With DFT (r2SCAN), we obtain for the V_{O}^× defect in Rb3OI in P63/mmc (30-atom simulation cell) an average displacement of first-nearest-neighbor atoms away from the defect site of 0.307 Å and a maximum change in position of a host atom of 0.322 Å.
Calculations on the V_{Rh}^× defect (site 2 of 2) in HfNbRh6 in P4/mmm (32-atom simulation cell) with DFT (r2SCAN) yield an average displacement of first-nearest-neighbor atoms away from the defect site of -0.020 Å and a maximum change in position of a host atom of 0.081 Å.
With DFT (r2SCAN), we obtain for the V_{Ga}^× defect (site 3 of 3) in Ga3AlP3As in Pmm2 (32-atom simulation cell) an average displacement of first-nearest-neighbor atoms away from the defect site of -0.071 Å and a maximum change in position of a host atom of 0.210 Å.
With DFT (r2SCAN), we obtain for the V_{Sc}^× defect in LiScTl2F6 in Fm-3m (40-atom simulation cell) an average displacement of first-nearest-neighbor atoms away from the defect site of 0.251 Å and a maximum change in position of a host atom of 1.101 Å.
With DFT (r2SCAN), we obtain for the Ru_{In}^× defect (14-fold site) in YRuIn3 in Pm-3m (30-atom simulation cell) an average displacement of first-nearest-neighbor atoms away from the defect site of -0.091 Å and a maximum change in position of a host atom of 0.377 Å.
Calculations on the V_{Pd}^× defect in Sc2PdZn5 in P21/m (32-atom simulation cell) with DFT-PBEsol yield an average displacement of first-nearest-neighbor atoms away from the defect site of -0.203 Å and a maximum change in position of a host atom of 2.138 Å.
Calculations on the Ge_{Ru}^× defect in Ca2RuNiGe2 in P-4m2 (24-atom simulation cell) with DFT (r2SCAN) yield an average displacement of first-nearest-neighbor atoms away from the defect site of 0.100 Å and a maximum change in position of a host atom of 0.107 Å.
With hybrid DFT (HSE06), we obtain for the V_{B}^× defect (3-fold site) in CaB2S4 in Cc (42-atom simulation cell) an average displacement of first-nearest-neighbor atoms away from the defect site of -0.179 Å and a maximum change in position of a host atom of 0.950 Å.
With DFT (r2SCAN), we obtain for the V_{Zn}^× defect (6-fold site) in Zn2TiO4 (zinc orthotitanate) in Imma (28-atom simulation cell) an average displacement of first-nearest-neighbor atoms away from the defect site of 0.104 Å and a maximum change in position of a host atom of 0.171 Å.
Calculations on the V_{Sr}^× defect in BaSrFe2O6 in P4/mmm (40-atom simulation cell) with DFT (r2SCAN) yield an average displacement of first-nearest-neighbor atoms away from the defect site of 0.056 Å and a maximum change in position of a host atom of 0.063 Å.
With hybrid DFT (HSE06), we obtain for the V_{Se}^× defect (next to 1 Cd and 3 Mg) in Mg2Cd2Se3Te in Cm (32-atom simulation cell) an average displacement of first-nearest-neighbor atoms away from the defect site of -0.150 Å and a maximum change in position of a host atom of 0.931 Å.
With DFT (r2SCAN), we obtain for a neutral Ni-on-Ti antisite in MgTiNi4 in F-43m (24-atom cell) an average displacement of first-nearest-neighbor atoms away from the defect site of -0.017 Å and a maximum change in position of a host atom of 0.139 Å.